We ran GGA-PBEsol on MnGe3S4 (space group Pmmm, #47) (remark: not the ground state) and found that its mean atomic volume is 18 Å³ per atom.

We ran PET-MAD-S 1.6 (machine-learned potential) on ordered Sr0.5Ca0.5P2 (space group C2, #5) and found that its mean atomic volume is 22 Å³ per atom.

When magnesium lanthanum nitride (MgLa3N) (space group Pmmm, #47) is calculated with HSE, the mean atomic volume is 28 Å³ per atom.

We ran GGA-PBEsol on the Pd-In compound PdIn3 (space group Pmmn, #59) and found that its mean atomic volume is 22 Å³ per atom.

When sodium beryllium phosphide (NaBeP) (space group P63/mmc, #194) is calculated with optPBE-vdW, the mean atomic volume is 17 Å³ per atom.

We ran PET-OMat-S (machine-learned potential) on BaLi2GeS4 (space group I-4) and found that its mean atomic volume is 26 Å³ per atom.

We ran PET-MAD-S 1.6 (machine-learned potential) on zirconium vanadium tungsten nitride (ZrV2WN2) (space group P21/m, #11) and found that its mean atomic volume is 12 Å³ per atom.

We ran SevenNet-0 (machine-learned potential) on Hf4Pt3Co (space group Pm) and found that its mean atomic volume is 18 Å³ per atom.